First-principles data

- beta-gallium oxide in No. 12, Zr_Ga-N_O complex, charge 0, on the O site with 4 Ga at 1.87 to 2.07 Å and the Ga site with 6 O at 1.94 to 2.07 Å, atom: N with 3 Ga at 1.86 to 2.00 Å and 1 Zr at 2.11 Å, part of the defect: HSE06 ΔSCF on r2SCAN geometries (remark: such values missed their lab check) N 1s BE shift referenced to the nitrogen-on-oxygen defect with charge -1 0.41 eV
- surface reaction SiH2I_ads → SiHI_ads + H_ads on CoSi2(110), Co/Si termination: rev-vdW-DF2 length of the breaking Si-H bond in the transition state 2.28 Å, ν_imag of the transition state (magnitude, slab frozen) 423 1/cm, q_Bader(ads) at the TS -0.06 e, ZPE correction to Ea,fwd -0.06 eV
- amorphous In-Zn oxide (In:Zn = 2:1), In atom (bonded to 5 O; to 4 O without the defect; 3.74 Å from the defect) at an O vacancy with one H 3.3 Å away (charge -1; as H on metal; the missing O was bonded to 3 In and 1 Zn; the metals nearest to the vacant site are In at 1.8 Å, In at 1.9 Å, In at 2.0 Å, In at 3.4 Å and In at 3.5 Å): DFT-r2SCAN (remark: such values missed their lab check, which had only other elements; a learned potential made the glass; metals trap two of the electrons, and in HSE06 such forms are almost never as stable as charge +1) C_Q(¹¹⁵In) 251 MHz, ηQ 0.36
- alpha-gallium nitride, P_N-Mn_Ga complex, charge-state-specific ground-state geometry: DFT-HSE06 (remark: not checked against measurements) minimum principal component of the elastic dipole tensor for q = 0 (positive = expansive) 10.3 eV, intermediate eigenvalue of the elastic dipole tensor in charge state 0 (positive for lattice expansion) 21.6 eV, P1 in the 0 charge state (elastic dipole principal values ordered P1 ≥ P2 ≥ P3, positive for dilatation of the crystal) 21.6 eV
- IGZO in No. 10, V_In-Al_Zn complex, with an ordered cation distribution, In sublattice site surrounded by 6 O at 2.19 Å on average, net spin moment 1 μB when the charge is +1 and 2 μB when it is 0, in a metastable geometry when it is +1: DD-r2SCAN (remark: the same atoms are lower as another defect; may be a broken-symmetry spin state; one charge is never the lowest (negative U); the spin is unsure; such values missed their lab check) Franck–Condon relaxation energy in charge state +1 after a vertical transition from charge state 0 1.33 eV, Huang–Rhys factor in charge state +1, starting from the geometry of charge state 0 43, ħΩ (charge +1, +1/0 configuration coordinate) 27 meV, Franck–Condon relaxation energy in charge state 0 after a vertical transition from charge state +1 1.44 eV, Huang–Rhys factor in charge state 0, starting from the geometry of charge state +1 42, ħΩ (charge 0, +1/0 configuration coordinate) 31 meV
- amorphous In-Ga-Zn oxide (In:Ga:Zn = 1:4:1), defect-free: HSE06 ΔSCF on r2SCAN geometries (remark: such values missed their lab check; a learned potential made the glass) Δ⟨BE(O 1s) − BE(Ga 2p)⟩ vs. crystalline β-Ga2O3, average over 8 quenched samples -0.18 eV, Δ⟨BE(O 1s) − BE(Ga 2p)⟩ vs. crystalline β-Ga2O3, lowest of 8 quenched samples -0.27 eV, maximum over 8 quenched samples of the change in the average O 1s minus Ga 2p binding-energy separation relative to crystalline β-Ga2O3 -0.12 eV, 1 × standard deviation of the change in the average binding-energy difference, O 1s minus Ga 2p, over 8 melt-quenched models 0.05 eV, ensemble-mean change over 8 quenched samples in the average O 1s minus In 3d binding-energy separation relative to crystalline In2O3 0.22 eV, change in the mean O 1s − In 3d binding-energy difference relative to crystalline In2O3, lowest of 8 quenched samples 0.11 eV
- Au_ad on free-standing ML BiOCl: dielectric-dependent range-separated hybrid r2SCAN thermodynamically stable charge state with the Fermi level at mid-gap 1 e, most positive thermodynamically stable charge 1 e, most negative stable charge state -1 e
- polar orthorhombic (Pca21) ZrO2 with Ga on 6.25% of the cation sites and compensating vacancies on 1.56% of the O sites, (001) film at +2% biaxial strain, one quasi-random Zr30Ga2O63 cell, uniform polarization reversal with oxygen crossing the cation planes, through Pbcm: DFT (LDA) (remark: the same calculation in r2SCAN+rVV10 missed its lab check; real films switch at far lower fields) intrinsic Ec from the steepest slope of the path (forward) 15.6 MV/cm, homogeneous-switching coercive field from the path's steepest slope, backward 13.9 MV/cm